Simulation summary

| Crystal | Space group | Case | Method | Remark | EA [eV] |
|---|---|---|---|---|---|
| Ga6Te4SeS | - | neutral Te vacancy (site 4 of 4) in a sheet, 60-atom cell | BEEF-vdW | doubtful | 4.52 |
| hexagonal CsMgBr3 (cesium magnesium bromide) | P63/mmc | (10-10) surface, 13.1 Å thick | HISS | - | 1.12 |
| rhombohedral AlAs3Ga3Sb | R3m | (11-20) surface, 6.1 Å thick | HSEsol | - | 4.73 |
| monoclinic As2Ba6Pt | C2/m | (010) surface, 4.6 Å thick | rMS-RPBEl | - | 1.91 |
| NiO2 | R-3m | sheet, 3 layers | rVV10 | - | 7.22 |
| monoclinic MgPb4Se5 | C2/m | (110) surface, 12.0 Å thick | optPBE-vdW | - | 3.64 |
| Sr2CaBN3 | P4/mmm | (110) surface, 7.8 Å film | rev-vdW-DF2 | - | 1.93 |
| MgCd4SeTe4 | Cm | (010) surface, 4.5 Å film | DFT-PBEsol | - | 3.45 |
| Cd5STe4 | R3m | (11-20) surface, 9.0 Å film | DFT-PBEsol | - | 4.00 |
| Ca2CdO3 | - | (001) film, about 10 Å thick ({110} on the underlying cubic axes), with Mg for the outermost Ca | PBEsol+D4 | - | 3.44 |
| orthorhombic NiYb | Pnma | (010) surface, 5.8 Å thick | BEEF-vdW | 4f levels left out | 3.37 |
| monoclinic CuHgInTe3 | Cm | (010) surface, 8.9 Å thick | DFT-PBEsol | - | 4.02 |
| trigonal SSe3Zn4 | P3m1 | (11-20) surface, 3.9 Å thick | DFT-HSE06 | - | 2.89 |
| CdHgTe2 | Pnma | (001) surface, 12.1 Å film | DFT (LDA) | - | 3.92 |
| SnGe2 | C2/m | (100) surface, 9.0 Å film, hydrogen-capped | rMS-RPBEl | - | 3.93 |
| ZnTiO3 | Cmc21 | (110) surface, 11.8 Å film | OFR2 | - | 4.00 |
| monoclinic HgK2Te2 | C2/m | (001) surface, 8.4 Å thick | HISS | - | 1.85 |
| rhombohedral CsS2Yb | R-3m | (11-20) surface, 7.9 Å thick | SCAN+rVV10 | 4f levels left out | 1.58 |
| tetragonal CrCuO3SSr2 | P4/nmm | (100) surface, 7.7 Å thick | DFT-HSE06 | - | 1.82 |
| orthorhombic AuHS | Aem2 | nanosheet, 3-layer stack | r²SCAN+D3(BJ) | - | 2.76 |
| CuV2F12 | - | sheet | HISS | - | 6.54 |
| In5GaSe3S3 | Cm | sheet, 2 layers | optPBE-vdW | - | 4.80 |
| K2GeF6 | Fm-3m | (110) surface, 11.6 Å film | DFT-PBEsol | - | 2.46 |
| orthorhombic MoSSe | Pmma | nanosheet, 2-layer stack | r²SCAN+rVV10 | - | 4.16 |